1. rhombohedral Mn2Fe3Pt3 in R-3m, #166: PET-OMat-S (machine-learned potential) (remark: not the ground state) G_VRH 61.05 GPa, Young's modulus E in the Hill approximation 161.5 GPa, C11 253.2 GPa, C12 101.1 GPa, C13 86.78 GPa, C33 313.6 GPa
2. tetragonal Mg2La2Sb2As in I4/mmm, #139: MACE-MPA-0 (machine-learned potential) G_VRH 27.92 GPa, Young's modulus E in the Hill approximation 71.03 GPa, C11 108.8 GPa, C12 31.75 GPa, C13 19.23 GPa, C33 109.8 GPa
3. rhombohedral Hf4IrNi3 in R-3m, #166: MACE-MPA-0 (machine-learned potential) G_VRH 36.68 GPa, Young's modulus E in the Hill approximation 102.2 GPa, C11 210.4 GPa, C12 138.5 GPa, C13 129.8 GPa, C33 220.2 GPa
4. monoclinic Li2GeSe3 in Cc, #9: PET-OMAD-S (machine-learned potential) G_VRH 8.26 GPa, Young's modulus E in the Hill approximation 22.59 GPa, Poisson's ratio νH in the Hill approximation 0.367, longitudinal wave velocity of the polycrystalline aggregate 3.197 km s⁻¹, transverse sound velocity vt of the polycrystalline aggregate 1.463 km s⁻¹, elastic Debye temperature θD 172.1 K
5. orthorhombic Mo3WTe8 in Imm2, #44: rev-vdW-DF2 G_VRH 27.61 GPa, Young's modulus E in the Hill approximation 67.03 GPa, Poisson's ratio νH in the Hill approximation 0.214
6. tetragonal Sr3Sc2O6 in I4/mmm, #139: MACE-MPA-0 (machine-learned potential) G_VRH 50.11 GPa, Young's modulus E in the Hill approximation 128.9 GPa, C11 160.8 GPa, C12 100.4 GPa, C13 54.92 GPa, C33 167.9 GPa
7. monoclinic CsLiO2 in C2/c, #15: SevenNet-l3i5 (machine-learned potential) (remark: doubtful: it relaxed to a cell whose proportions differ from the given one's by over 8%) G_VRH 6.36 GPa, Young's modulus E in the Hill approximation 17.19 GPa, Poisson's ratio νH in the Hill approximation 0.350, longitudinal wave velocity of the polycrystalline aggregate 2.897 km s⁻¹, transverse sound velocity vt of the polycrystalline aggregate 1.391 km s⁻¹, elastic Debye temperature θD 167.0 K
8. B4P3As in Amm2, on the lattice of B4P3Sb: SevenNet-l3i5 (machine-learned potential) G_VRH 72.13 GPa, Young's modulus E in the Hill approximation 179.9 GPa, Poisson's ratio νH in the Hill approximation 0.247, longitudinal wave velocity of the polycrystalline aggregate 8.029 km s⁻¹, transverse sound velocity vt of the polycrystalline aggregate 4.655 km s⁻¹, elastic Debye temperature θD 651.4 K